DFT results

With r2SCAN, we obtain for the (105) face of tetragonal TaW$_{2}$Mo$_{2}$ [P4/nmm] a specific surface energy of 3.3 J/m^2.